Calculated properties

DFT-PBEsol gives Ti5SiC6 in #157 a formation energy of -0.41 eV atom⁻¹. revPBE gives TiNbAlC in P-6m2 (P-6m2 order with 0% unlike pairs) (remark: doubtful: it includes the strain energy of another functional's geometry) a formation energy of -0.65 eV atom⁻¹. MACE-MPA-0 (machine-learned potential) gives InFe2Tm in #225 a formation energy of 0.14 eV atom⁻¹. MACE-MPA-0+D3(BJ) (machine-learned potential) gives Zr2PbBaO6 in #25 a formation energy of -3.05 eV atom⁻¹. DFT-PBE predicts that ordered Hg0.25Zn0.75Se in #156 has a formation energy of -0.56 eV atom⁻¹. MACE-MPA-0 (machine-learned potential) gives Fe2Zr2AsI in #160 a formation energy of -0.25 eV atom⁻¹. r2SCAN+rVV10 gives Sn2Cu3Ni3 in #25 (remark: doubtful: it includes the strain energy of another functional's geometry) a formation energy of -0.08 eV atom⁻¹. DFT-PBEsol predicts that SnSiC2 in P3m1 (P3m1 order with 12% unlike pairs) (remark: doubtful: it includes the strain energy of another functional's geometry) has a formation energy of 0.56 eV atom⁻¹. SevenNet-l3i5 (machine-learned potential) gives cadmium orthosilicate in #139 a formation energy of -1.55 eV atom⁻¹. PET-MAD-S 1.6+D3(BJ) (machine-learned potential) gives ordered Ga0.125Al0.875P in #160 a formation energy of -0.69 eV atom⁻¹. DFT (r2SCAN) predicts that PtRhW6 in #123 (remark: doubtful: it includes the strain energy of another functional's geometry) has a formation energy of 0.11 eV atom⁻¹. rev-vdW-DF2 predicts that Sn2OH2 in #12 has a formation energy of -0.34 eV atom⁻¹. DFT (LDA) gives Ag2BaSnS4 in C2/m a formation energy of -0.80 eV atom⁻¹. DFT (LDA) predicts that 2H-CuGaO2 in P63/mmc has a formation energy of -1.54 eV atom⁻¹. r2SCAN+rVV10 gives PdP6H12O4 in #12 a formation energy of -0.49 eV atom⁻¹. DFT (r2SCAN) gives MoGe2C3 in #186 (remark: doubtful: it includes the strain energy of another functional's geometry) a formation energy of 0.48 eV atom⁻¹.